{"compound": "MgCdHg₄Te₆", "space_group": "P3m1, #156", "method": "GAM", "volume [Å³/atom]": 38.7}
{"compound": "WNbCSn", "space_group": "P-6m2, #187", "method": "DFT (r2SCAN)", "ρ(300 K) [uOhm cm]": 47.3}
{"compound": "K₂TiRuO₆", "space_group": "Fm-3m, #225", "method": "PBEsol+SOC", "D(E) averaged from about 0.2 eV below to about 0.2 eV above E_F [states/eV per atom]": 0.438}
{"compound": "SrRhSi", "space_group": "P4/nmm", "method": "PET-OMat-S (machine-learned potential)", "minimum optical phonon frequency ω_min at the Γ point (imaginary modes negative) [1/cm]": 92.24}
{"compound": "Ba₃CaTe₄", "space_group": "Cmmm, #65", "system": "(001) plane strained biaxially by +2%", "method": "DFT (r2SCAN)", "minimum optical phonon frequency ω_min at the Γ point (imaginary modes negative) [1/cm]": 43.87, "average ε_∞": 5.421, "long-wavelength index of refraction (isotropic average)": 2.328}
{"compound": "CuAgAl₂Se₄", "space_group": "I-4, #82", "method": "DFT (LDA)", "CBM effective mass [m_0]": 0.11}
{"compound": "YZrP₂", "space_group": "P4/mmm, #123", "method": "DFT-PBEsol", "volume [Å³/atom]": 19.7}
{"compound": "Ba₂MgCd₃Ge₄", "space_group": "C222, #21", "system": "(001) plane strained biaxially by +0.5%", "method": "PET-OMAD-S (machine-learned potential)", "remark": "without LO-TO splitting", "maximum zone-center phonon frequency (no LO-TO splitting) [1/cm]": 231}
{"compound": "YRuPdSi₂", "space_group": "I-4m2, #119", "method": "DFT (r2SCAN)", "volume [Å³/atom]": 16.5}
{"compound": "Sc₂InAlN₄", "space_group": "R-3m, #166", "method": "DFT-PBEsol", "volume [Å³/atom]": 10.8}
{"compound": "Ta₃Co", "space_group": "P4/mmm, #123", "method": "hybrid DFT (HSE06)", "c13 [GPa]": 163.4, "c33 [GPa]": 303.4, "c44 [GPa]": 62.28, "VRH Poisson's ratio": 0.377, "longitudinal acoustic velocity (polycrystalline average) [km/s]": 4.389, "polycrystalline shear wave velocity [km/s]": 1.952}
{"compound": "LaAuZn₂Sn", "space_group": "I4mm, #107", "method": "WC", "remark": "without LO-TO splitting", "maximum zone-center phonon frequency (no LO-TO splitting) [1/cm]": 200}